Compound  Symmetry  Functional  Average volume per atom [Å³/atom]
AuAg3  P6_3/mmc  PET-OMAD-S (machine-learned potential)  16.7